First-principles data

According to r2SCAN+rVV10, monoclinic BiIr2O7 in P2/c, no. 13 has a formation energy per atom of -0.92 eV per atom.
At the r2SCAN+rVV10 level, WRh3As5 in Pm shows a net spin moment of 0.00 μB/atom.